First-principles data

Q: What does PBEsol give for the (010) surface plane of Sr2AuIn3 (Cm, no. 8) (slab thickness = 9.7 Å)?
A: The density of states within about 0.2 eV of the Fermi level is 0.602 states/eV per atom.

Task: estimate the PBEsol result for Ag2SiSTe2 (Cmc21).
Answer: formation energy -0.11 eV per atom

Task: estimate the r2SCAN result for zirconium at the silver position (ZrAg) in chalcopyrite AgAlSe2 (substituted fraction x = 1/10) (remark: doubtful: the moment doesn't fit the electron count, so bands are partly filled on this k-mesh).
Answer: net spin moment of the cell 2.49 μB and largest spin moment on one atom 1.239 μB

Q: What does HSE06 give for a neutral missing sulfur atom (VS) (next to 1 Sc and 5 Y) in Y4ScS5 (I4/mmm, no. 139) (supercell size: 50 atoms)?
A: The density of states within about 0.4 eV of the Fermi level is 0.404 states/eV per atom.